DFT results

compound & space group & case & theory & cell volume per atom [A^3/atom] \\
\hline
SrPbSn$_{2}$O$_{6}$ & I$\bar{4}$2m, No. 121 & (100)-plane biaxial strain: -1.5% & DFT (r2SCAN) & 13 \\